Computed values

When GaKGeSe₃S (P1) is calculated with PBEsol+D3(BJ), the enthalpy of mixing ΔH_mix from the I4̄ end members KGaGeS₄ and KGaGeSe₄ is 1.050 meV atom⁻¹.